DFT results

Crystal	Space group	Theory	Result
NbAlB<sub>4</sub>	P6/mmm	r²SCAN	ρ 5.10 g/cm³; cohesive energy E<sub>c</sub> 6.21 eV per atom; total density of states (TDOS) at E<sub>F</sub> 0.12 per eV per atom
SrPt<sub>2</sub>Ag<sub>3</sub>	P6/mmm	r²SCAN	ρ 10.98 g/cm³; energy above the convex hull of competing phases 146 meV atom⁻¹; total density of states (TDOS) at E<sub>F</sub> 0.29 per eV per atom
TiNbTlC	P-6m2	PBEsol	ρ 9.74 g/cm³; total density of states (TDOS) at E<sub>F</sub> 0.34 per eV per atom
thallous selenite	C2	r²SCAN+rVV10	ρ 7.44 g/cm³; cohesive energy E<sub>c</sub> 3.58 eV per atom
KTl<sub>2</sub>	Imma	PBE	ρ 6.76 g/cm³; energy above the convex hull of competing phases -3 meV atom⁻¹; cohesive energy E<sub>c</sub> 1.74 eV per atom; total density of states (TDOS) at E<sub>F</sub> 0.72 per eV per atom
KBi<sub>2</sub>O<sub>2</sub>Cl<sub>3</sub>	Cmcm	r²SCAN	ρ 5.44 g/cm³; energy above the convex hull of competing phases 43 meV atom⁻¹; cohesive energy E<sub>c</sub> 3.45 eV per atom
KNaSO4	P3m1	r²SCAN	ρ 2.73 g/cm³; energy above the convex hull of competing phases 15 meV atom⁻¹; cohesive energy E<sub>c</sub> 4.30 eV per atom
VGeSb	P4/nmm	r²SCAN	ρ 7.86 g/cm³; energy above the convex hull of competing phases 60 meV atom⁻¹; cohesive energy E<sub>c</sub> 3.86 eV per atom; total density of states (TDOS) at E<sub>F</sub> 0.26 per eV per atom
Cs<sub>2</sub>MgH<sub>4</sub>	Pnma	r²SCAN+rVV10	ρ 3.10 g/cm³; energy above the convex hull of competing phases 13 meV atom⁻¹; cohesive energy E<sub>c</sub> 2.17 eV per atom
Ca<sub>2</sub>BeTiO<sub>5</sub>	Imma	r²SCAN	ρ 3.68 g/cm³; cohesive energy E<sub>c</sub> 6.22 eV per atom
AuBa2N	P-3m1	r²SCAN+rVV10	ρ 7.38 g/cm³; energy above the convex hull of competing phases 37 meV atom⁻¹; cohesive energy E<sub>c</sub> 3.95 eV per atom
MgIn<sub>3</sub>	Pm-3m	r²SCAN	ρ 6.30 g/cm³; cohesive energy E<sub>c</sub> 2.30 eV per atom; total density of states (TDOS) at E<sub>F</sub> 0.32 per eV per atom